Calculated properties

formula; method; remark; result
interstitial oxygen in amorphous indium gallium zinc oxide (In:Ga:Zn = 3:2:1); HISS; "a learned potential made the glass; not checked against measurements; it may sooner change its charge at most sites; a lower hop is often missed"; standard deviation over sites of the lowest single-hop barrier (charge 0, the O-O bond passes to another pair of O) 0.36 eV
an O vacancy holding one H in amorphous In-Si oxide (In:Si = 5:1); HSE06 hybrid DFT; "a learned potential made the glass; not checked against measurements; in r2SCAN it would probably ionise first at some sites"; "standard deviation over sites of the lowest single-hop barrier (charge +1, from H on metal to a hydroxyl) 0.50 eV; standard deviation over sites of the lowest single-hop barrier (charge +1, H moves among the metals) 0.52 eV"
interstitial H in amorphous In-Sn-Zn oxide (In:Sn:Zn = 4:1:1); HSE06 hybrid DFT; "a learned potential made the glass; not checked against measurements; only 5 of 18 sites gave a value; in r2SCAN it would probably ionise first at some sites; a larger cell would probably lower r2SCAN's barrier at most sites"; standard deviation over sites of the lowest single-hop barrier (charge -1, from H on metal to a hydroxyl) 0.36 eV
interstitial oxygen in amorphous indium gallium oxide (In:Ga = 1:2); r2SCAN meta-GGA; "a learned potential made the glass; not checked against measurements; it may sooner change its charge at most sites; a lower hop is often missed"; standard deviation over sites of the lowest single-hop barrier (charge 0, the O-O bond passes to another pair of O) 0.21 eV